Simulation summary

According to PBEsol, the (001) surface of CeAgSi2 (Cmcm) (4.1 Å film) has a mean distance to the closest neighbouring atom of 2.542 Å, a slab thickness between the outermost nuclei of 2.159 Å and a shortest interatomic distance of 2.365 Å.

According to LDA, HfTiSnS6 (hafnium titanium tin sulfide) (R3, No. 146) has a calculated electronic band gap of 0.2 eV.

According to PBEsol, a (010) film of intermetallic Zr3Pt3ZnAl2 (thickness ≈ 12 Å, indexed as {10-10} in the underlying hexagonal cell, Ni substituted for the outermost Pt) has a mean distance to the closest neighbouring atom of 2.587 Å, a thickness between the outermost atoms of 10.40 Å and a nearest-neighbor distance between a substituted site and the rest of the film of 2.486 Å.

At the LDA level, a sheet of ClCrS (P3m1, No. 156) (3-layer) (remark: doubtful) shows an E_vac − E_CBM of 6.0 eV.

At the PET-OMat-S (machine-learned potential) level, a neutral In-on-Al antisite in InGaAl2N4 (indium gallium aluminum nitride) (I-42m, No. 121) (40-atom supercell, referenced to the pure elements) shows a formation enthalpy of 3.1 eV.

At the r2SCAN+D3(BJ) level, Ge2SSe2Te (P2_1, No. 4) (remark: doubtful: it includes the strain energy of another functional's geometry) shows a heat of formation of -0.2 eV per atom.

According to HISS, the (100) intermetallic VAu surface (P2_1/m, No. 11) (slab thickness = 5.5 Å) has a N(E) within ~0.2 eV of E_F of 0.557 states/eV per atom.

According to PBEsol, the (10-10) surface of SrPt2Ge (strontium platinum germanide) (P6_3/mmc, No. 194) (slab thickness = 7.5 Å) has an E_surf of 1.4 J m⁻².

According to PBEsol, the (010) surface of CoIn2 (Fddd) (4.7 Å film) has a calculated electronic band gap of 0.0 eV.

At the LAK level, AgCuSe2SiTe2Zn (C2, No. 5) (remark: doubtful: it includes the strain energy of another functional's geometry) shows a heat of formation of -0.3 eV per atom.

According to PBEsol, the (11-20) surface of BaIrPtO6 (barium iridium platinum oxide) (P312, No. 149) (slab thickness = 10.6 Å) has an ionization potential (IP) of 5.5 eV.

At the vdW-DF2 level, a neutral vacancy on the Ni sublattice (site 2 of 4) in intermetallic PtNi4CuAl6 (P4mm, No. 99) (24-atom supercell, referenced to the pure elements) (remark: doubtful: it includes the strain energy of another functional's geometry) shows a formation enthalpy of 0.9 eV.

At the PBEsol level, As on the Sb site (site 4 of 4) in InGa5Sb6 (indium gallium antimonide) (R3, No. 146) (1 out of 24) shows a substitution energy of -0.1 eV.

At the r²SCAN level, a neutral vacancy on the In sublattice in AuIn2Sn2Sb (gold indium tin antimonide) (R-3m, No. 166) (24-atom supercell, referenced to the pure elements) (remark: doubtful: it includes the strain energy of another functional's geometry) shows a formation enthalpy of 0.4 eV.

At the LDA level, the (10-10) D019 Ir3Mo surface (slab thickness = 9.5 Å) shows a workfunction of 4.8 eV.

According to SG4, the (10-10) surface of CaBi (P63/mmc) (12.6 Å film) (remark: doubtful: it includes the strain energy of another functional's geometry) has an E_surf of 0.5 J m⁻².

According to r²SCAN, the (100) intermetallic FeCoPt4Ni2 surface (I4/mmm, No. 139) (slab thickness = 3.8 Å) has a workfunction of 5.2 eV.

According to PBEsol, a (100) film of AgZnVO4 (silver zinc vanadium oxide) (slab thickness of about 8 Å) has an a-axis lattice constant of 5.056 Å, a b of 8.185 Å, a mean distance to the closest neighbouring atom of 1.800 Å and a thickness between the outermost atoms of 7.279 Å.

At the PBEsol level, Br5Cs2ITi (I4mm, No. 107) shows a heat of formation of -1.6 eV per atom.

At the HSE06 level, the (010) Br2ClRb surface (Cm, No. 8) (slab thickness = 7.7 Å) shows a calculated electronic band gap of 3.2 eV.

According to r2SCAN0, CdGeInSe4Tl (I222, No. 23) has a calculated electronic band gap of 1.6 eV.

At the PBEsol level, the (100) intermetallic SrPdAuSn2 surface (P4/nmm, No. 129) (slab thickness = 9.3 Å) shows a N(E) within ~0.2 eV of E_F of 0.541 states/eV per atom.

At the PBEsol0 level, stannite Cu2HgSiTe4 (I-42m) shows a calculated largest energy gap near the Fermi level of 1.369 eV and a calculated electronic gap between occupied and empty levels of 1.369 eV.

At the PBEsol level, a neutral Mg-on-Zn antisite (site 1 of 3) in MgS2Te2Zn3 (Pm, No. 6) (32-atom supercell, referenced to the pure elements) shows a formation enthalpy of -0.9 eV.

At the N12 level, the (110) intermetallic NiAuSn3 surface (P2_1/c, No. 14) (slab thickness = 9.2 Å) (remark: doubtful: it includes the strain energy of another functional's geometry) shows an E_surf of 0.6 J m⁻².

At the SG4 level, Ge on the Al site (next to 8 Ir) in intermetallic Ir4PtAl5 (P4/mmm, No. 123) (1 out of 20) shows a N(E) within ~0.4 eV of E_F of 0.229 states/eV per atom.

At the HISS level, a neutral vacancy on the Pb sublattice (site 3 of 7) in Pb7SSe4Te2 (I4mm, No. 107) (28-atom simulation cell) shows a calculated largest energy gap near the Fermi level of 0.733 eV and a calculated electronic gap between occupied and empty levels of 0.733 eV.

At the HSE06 level, intermetallic AuSnBi2 (Pmmn, No. 59) shows a N(E) within ~0.2 eV of E_F of 0.391 states/eV per atom.

According to WC, the (10-10) surface of TlCoCl3 (thallium cobalt chloride) (P6_3/mmc, No. 194) (slab thickness = 17.6 Å) (remark: doubtful: it includes the strain energy of another functional's geometry) has an E_surf of 0.1 J m⁻².

At the r²SCAN level, Ba2Ge4InPt2Sn (P4mm, No. 99) shows a N(E) within ~0.4 eV of E_F of 0.344 states/eV per atom.

According to r²SCAN, Ba on the Sr site in Sr2PtNiO6 (strontium platinum nickel oxide) (R-3, No. 148) (1 out of 6) (remark: doubtful: the cell isn't fully relaxed) has a N(E) within ~0.4 eV of E_F of 0.546 states/eV per atom, a spin polarization around the Fermi energy of -58.53 %, a total spin magnetic moment of the cell of 12 μ_B and a maximum spin magnetic moment on a single atom of 1.786 μ_B.

According to MEAM (force field), the (10-10) intermetallic Ti2Al surface (P6_3/mmc, No. 194) (slab thickness = 15.6 Å) has an E_surf of 1.8 J m⁻².